First-principles data

The Hᵢ–Cᵢ pair in diamond cubic silicon [#227] (charge 0, spin 1/2, about C1 symmetry, nucleus: Si with 4 Si at 2.37 to 2.44 Å, 3.34 Å from the atom with the most spin) was studied in HSE06 hybrid DFT (remark: the isotropic part lacks core polarization), where its principal ²⁹Si hyperfine value (smallest in size) equals -56.3 MHz, its principal ²⁹Si hyperfine value (middle in size) equals -62.7 MHz and its principal ²⁹Si hyperfine value (largest in size) equals -65.8 MHz.
Within HSE06 hybrid DFT, the Hᵢ–Al_Si pair in sinoite (disilicon dinitride oxide) (charge -1, spin 1/2, about C1 symmetry, nucleus: Si with 1 O at 1.64 Å and 3 N at 1.68 to 1.74 Å, 3.1 Å from the atom with the most spin) (remark: this charge is never the stable one; the isotropic part lacks core polarization) is found to have a principal ²⁹Si hyperfine value (smallest in size) of 0.19 MHz, a principal ²⁹Si hyperfine value (middle in size) of 1.66 MHz and a principal ²⁹Si hyperfine value (largest in size) of 1.98 MHz.
N on C's site next to a vacancy of Si in 4H-SiC [P63mc] (4H polytype, charge -1, spin 1, on the hexagonal site of C and the quasi-cubic site of Si, about Cs symmetry, nucleus: Si with 4 C at 1.82 to 1.92 Å, 3.67 Å from the atom with the most spin) was studied in HSE06 hybrid DFT (remark: the isotropic part lacks core polarization), where its principal ²⁹Si hyperfine value (smallest in size) equals 11.4 MHz, its principal ²⁹Si hyperfine value (middle in size) equals 11.4 MHz and its principal ²⁹Si hyperfine value (largest in size) equals 11.7 MHz.
The Tiᵢ defect in beta-silicon nitride [#176] (charge 0, spin 1, about Ci symmetry, nucleus: Si with 4 N at 1.72 to 1.75 Å, 2.8 Å from the atom with the most spin, mean of 2 alike) was studied in HSE06 hybrid DFT (remark: this charge is never the stable one; the isotropic part lacks core polarization), where its principal ²⁹Si hyperfine value (smallest in size) equals 0.23 MHz, its principal ²⁹Si hyperfine value (middle in size) equals 0.86 MHz and its principal ²⁹Si hyperfine value (largest in size) equals -2.98 MHz.
The Feᵢ defect in zinc-blende SiGe [#216] (an ordered alloy, charge 0, spin 1, about Td symmetry, nucleus: Si with 4 Ge at 2.40 to 2.42 Å and 1 Fe at 2.42 Å, 2.42 Å from the atom with the most spin, mean of 4 alike) was studied in HSE06 hybrid DFT (remark: the isotropic part lacks core polarization), where its principal ²⁹Si hyperfine value (smallest in size) equals 1.77 MHz, its principal ²⁹Si hyperfine value (middle in size) equals 1.77 MHz and its principal ²⁹Si hyperfine value (largest in size) equals 7.48 MHz.
Within HSE06 hybrid DFT, the Y_Si defect in alpha-quartz silica [#154] (charge +1, spin 1, about C1 symmetry, nucleus: Si with 4 O at 1.59 to 1.67 Å, 3.94 Å from the atom with the most spin) (remark: a lower, rearranged state exists; the isotropic part lacks core polarization) is found to have a principal ²⁹Si hyperfine value (smallest in size) of 17.9 MHz, a principal ²⁹Si hyperfine value (middle in size) of 19.5 MHz and a principal ²⁹Si hyperfine value (largest in size) of 19.9 MHz.